We ran r2SCAN on r2SCAN+rVV10 geometries on a free-standing (101) slab of nonpolar orthorhombic (Pbcn) Hf0.5Zr0.5O2 with 8 cation layers (hkl relative to a 4.9 Å × 5.7 Å × 5.2 Å cell, alternating Hf and Zr cation planes, unpassivated) (remark: not checked against measurements; it may have no barrier to the lower form; only metastable) and found that its absolute difference in E_vac between the top and bottom surfaces is 0.06 eV.